compound	system	theory	remark	result
O_i defect in amorphous In-Zn oxide, cation ratio In:Zn = 1:3	at a site where it rests at charge 0 as a peroxide ion, with O bonded to Zn at 2.06 Å, Zn at 2.06 Å, In at 2.40 Å, and O bonded to Zn at 1.96 Å, Zn at 2.16 Å, Zn at 2.24 Å, Fermi level at the conduction band minimum, against ½O2	HSE06 (relaxed in HSE06)	a learned potential made the glass; not checked against measurements, and a related check on crystals missed; one site in one model	formation energy in charge state 0 0.75 eV
vacant O site near the boundary between non-crystalline Al2O3 and non-crystalline InGa3Zn2O8	at a depth of 3.2 Å in amorphous Al2O3 from interface 1, 4-fold coordinated by Al, E_F = E_VBM of a-InGa3Zn2O8, relative to molecular O2	r²SCAN	one site in one model; not checked against measurements	defect formation energy in charge state +1 3.83 eV; defect formation energy in charge state 0 6.93 eV